We ran BLYP on the (101) facet of Ti₃FeIr₂ intermetallic in #123 (thickness t = 8.4 Å) and found that its work function is 2.8 eV.
When a (001)-cut slab of MgScPt intermetallic (ca. 8 Å thick, in the ordered crystal's own setting, outermost Sc sites occupied by Hf) is calculated with r2SCAN, the work function is 3.9 eV.
We ran HSE06 on a (110) film of ScHfZn2 (about 9 Å thick) and found that its work function is 4.1 eV.
When the (100) facet of BaAu₂InBi intermetallic in #119 (thickness t = 9.4 Å) is calculated with HSE06, the work function is 3.7 eV.
We ran r2SCAN on the (001) surface of MgYSc in P4/nmm (13.8 Å film) and found that its work function is 2.8 eV.
We ran HSE06 on a (101)-cut slab of Y₃Rh₂Sn intermetallic (ca. 10 Å thick, in the ordered crystal's own setting, outermost Rh sites occupied by Pt) and found that its work function is 3.7 eV.
When the (11-20) facet of sodium lithium copper fluoride (NaLiCuF₆) in #149 (thickness t = 7.5 Å) is calculated with PBEsol (remark: doubtful: this method may have relaxed the cell to another structure than the given one), the work function is 8.5 eV.
When a (100) film of V5GaAl2 (about 9 Å thick ({110} on the underlying tetragonal axes), with Mg for the outermost Al) is calculated with LDA, the work function is 4.4 eV.